We ran r2SCAN+rVV10 on the neutral Mg vacancy in tetragonal Mg2WRh3 (space group P4/mmm) (24-atom cell) and found that its density of states N(E) averaged over approximately EF ± 0.4 eV is 0.677 states/eV per atom.
When Cr substituting for V in Nb2V2C3 (space group C2/m) (10% Cr) is calculated with r2SCAN+rVV10, the density of states N(E) averaged over approximately EF ± 0.4 eV is 0.481 states/eV per atom.
We ran optPBE-vdW on the neutral Pt self-interstitial in tetragonal Zr4IrPt (space group P4/mcc) (24-atom cell) (remark: doubtful: the average over energy may be far from the value at the Fermi level itself, and can even change the other way) and found that its density of states N(E) averaged over approximately EF ± 0.4 eV is 1.041 states/eV per atom.
We ran HSEsol on orthorhombic AuAg12Sn3 (space group Amm2) and found that its density of states N(E) averaged over approximately EF ± 0.4 eV is 0.250 states/eV per atom.
We ran HSEsol on an Al dopant on a Si site (site 4 of 5) in monoclinic Ta3Si5C8 (space group Pm) (1 in 10) and found that its density of states N(E) averaged over approximately EF ± 0.4 eV is 0.285 states/eV per atom.
When a Bi dopant on a Sn site in tetragonal Ag2CuSnS4 (space group I-4) (1 in 4) is calculated with r2SCAN+D3(BJ)-ATM, the density of states N(E) averaged over approximately EF ± 0.4 eV is 0.537 states/eV per atom.
We ran r2SCAN+SOC on YCo2Ga2 (space group Cmme) and found that its density of states N(E) averaged over approximately EF ± 0.4 eV is 0.668 states/eV per atom.
We ran SCAN on a Pb dopant on an Al site in NiAs-type AlAs (space group P6_3/mmc) (1 in 18) and found that its density of states N(E) averaged over approximately EF ± 0.4 eV is 0.203 states/eV per atom.
When the neutral Rh vacancy in cubic ScHfRhZn (space group F-43m) (32-atom cell) is calculated with r2SCAN-L, the density of states N(E) averaged over approximately EF ± 0.4 eV is 0.730 states/eV per atom.
We ran HSE06 on monoclinic FeCo4Pd5PtCu (space group Pm) (remark: doubtful: the cell isn't fully relaxed) and found that its density of states N(E) averaged over approximately EF ± 0.4 eV is 0.264 states/eV per atom, its degree of spin polarisation around EF is -29.32 % and its max. atomic spin moment ms is 3.665 Bohr magnetons.
When rhombohedral In4Bi3 (space group R-3) is calculated with r²SCAN, the density of states N(E) averaged over approximately EF ± 0.4 eV is 0.435 states/eV per atom.
We ran r²SCAN on a neutral Y vacancy (site 2 of 2) in Y8InSn5 (space group I-4) (28-atom cell) and found that its density of states N(E) averaged over approximately EF ± 0.4 eV is 0.581 states/eV per atom.